Simulation summary

crystal, case, method, remark, bulk energy change from the unstrained monoclinic (P21/c) phase to the parent crystal at the slab's strain [meV per cation]
a free-standing (100) film of 6 cation layers cut from non-polar orthorhombic (Pbcn) ZrO2, "indexed on a 5.0 × 5.6 × 5.2 Å cell, at -1.5% biaxial strain, bare", LDA on r2SCAN+rVV10 geometries, not checked against measurements, 187.3
freestanding (110)-oriented tetragonal HfO2 (P42/nmc) thin film with a thickness of 6 cation layers, "orientation referred to a 3.6 Å × 3.6 Å × 5.2 Å cell, in-plane strain εxx = εyy = -1.5%, uncovered faces", r2SCAN on r2SCAN+rVV10 geometries, not checked against measurements, 179.1
freestanding (001)-oriented tetragonal Hf0.5Zr0.5O2 (P42/nmc) thin film with a thickness of 6 cation layers, "indexed on a 3.6 × 3.6 × 5.2 Å cell, Hf and Zr in alternate planes, at +3% biaxial strain, bare, held to its symmetry", r2SCAN+rVV10, not checked against measurements, 202.8